Simulation summary

Task: estimate the r2SCAN+rVV10 result for monoclinic (P21/c) ZrO2 with N on 3.12% of the anion sites and compensating vacancies on 1.56% of the O sites (clamped to the polar phase's (001) plane at +2% biaxial strain, in its own lowest orientation, Zr32O61N2 cell) (remark: not checked against measurements).
Answer: total energy difference with respect to the Pca2_1 ferroelectric film -72.5 meV per formula unit

Q: What does DFT (LDA) give for Ti-alloyed polar Pca2₁ Hf0.5Zr0.5O2 with Ti on 12.5% of cation sites (clamped to the polar phase's (001) plane at -2% biaxial strain, in its own lowest orientation, one quasi-random Hf14Zr14Ti4O64 cell) (remark: not checked against measurements)?
A: The total energy difference with respect to the Pca2_1 ferroelectric film is -21.7 meV per formula unit.

Q: What does DFT-PBEsol give for polar o-Hf0.5Zr0.5O2 with 6.25% of the cations replaced by Gd and 1.56% of the O sites left vacant as compensation (clamped to the polar phase's (001) plane at +2% biaxial strain, in its own lowest orientation, one quasi-random Hf15Zr15Gd2O63 cell) (remark: not checked against measurements)?
A: The total energy difference with respect to the Pca2_1 ferroelectric film is -13.4 meV per formula unit.

Q: What does DFT-PBEsol give for antipolar o-Hf0.5Zr0.5O2 (Pbca) with 12.5% La cation substitution compensated by 3.12% vacancies on the O sublattice (clamped to the polar phase's (001) plane at +2% biaxial strain, in its own lowest orientation, one quasi-random Hf14Zr14La4O62 cell) (remark: not checked against measurements; the polar phase is strongly distorted)?
A: The total energy difference with respect to the Pca2_1 ferroelectric film is -7.7 meV per formula unit.

Q: What does DFT-r2SCAN give for polar orthorhombic (Pca21) ZrO2 with Ce on 12.5% of the cation sites (clamped to the polar phase's (001) plane at -2% biaxial strain, in its own lowest orientation, one quasi-random Zr28Ce4O64 cell) (remark: not checked against measurements)?
A: The total energy difference with respect to the Pca2_1 ferroelectric film is -22.7 meV per formula unit.

Q: What does DFT (LDA) give for polar orthorhombic (Pca21) HfO2 with In on 6.25% of the cation sites and compensating vacancies on 1.56% of the O sites (clamped to the polar phase's (111) plane at 0% biaxial strain, in its own lowest orientation, one quasi-random Hf30In2O63 cell) (remark: not checked against measurements)?
A: The total energy difference with respect to the Pca2_1 ferroelectric film is 0.0 meV per formula unit.

Task: estimate the r2SCAN+rVV10 result for t-Hf0.5Zr0.5O2:Mg (P42/nmc) with 3.12% Mg on the cation sublattice and 1.56% charge-compensating V_O on the O sublattice (clamped to the polar phase's (001) plane at +1% biaxial strain, in its own lowest orientation, one quasi-random Zr16Hf15MgO63 cell) (remark: this method missed its lab check; the tetragonal cell is distorted, and is tetragonal only on average).
Answer: total energy difference with respect to the Pca2_1 ferroelectric film 44.8 meV per formula unit

Q: What does DFT-r2SCAN give for the P21/c monoclinic phase of HfO2 with Sn dopants occupying 6.25% of cation sites (clamped to the polar phase's (001) plane at +2% biaxial strain, in its own lowest orientation, one quasi-random Hf30Sn2O64 cell) (remark: not checked against measurements)?
A: The total energy difference with respect to the Pca2_1 ferroelectric film is -87.1 meV per formula unit.

Task: estimate the HSE06 on r2SCAN+rVV10 geometries result for the P21/c monoclinic phase of ZrO2 with Ce dopants occupying 6.25% of cation sites (clamped to the polar phase's (111) plane at +1% biaxial strain, in its own lowest orientation, one quasi-random Zr30Ce2O64 cell) (remark: not checked against measurements).
Answer: total energy difference with respect to the Pca2_1 ferroelectric film 28.3 meV per formula unit

Q: What does r2SCAN+rVV10 give for tetragonal (P42/nmc) ZrO2 with Y on 12.5% of the cation sites and compensating vacancies on 3.12% of the O sites (clamped to the polar phase's (001) plane at 0% biaxial strain, in its own lowest orientation, one quasi-random Zr28Y4O62 cell) (remark: this method missed its lab check; a more distorted form of the stress-free polar phase is lower; the tetragonal cell is distorted, and is tetragonal only on average)?
A: The total energy difference with respect to the Pca2_1 ferroelectric film is -26.9 meV per formula unit.

Task: estimate the r2SCAN+rVV10 result for monoclinic (P21/c) Hf0.5Zr0.5O2 with Mg on 6.25% of the cation sites and compensating vacancies on 3.12% of the O sites (clamped to the polar phase's (111) plane at -2% biaxial strain, in its own lowest orientation, one quasi-random Hf15Zr15Mg2O62 cell) (remark: not checked against measurements; the monoclinic phase is strongly distorted).
Answer: total energy difference with respect to the Pca2_1 ferroelectric film -0.7 meV per formula unit

Q: What does DFT (LDA) give for antipolar orthorhombic (Pbca) HfO2 doped with 12.5 cat.% Ce (clamped to the polar phase's (001) plane at +2% biaxial strain, in its own lowest orientation, one quasi-random Hf28Ce4O64 cell) (remark: not checked against measurements)?
A: The total energy difference with respect to the Pca2_1 ferroelectric film is -16.3 meV per formula unit.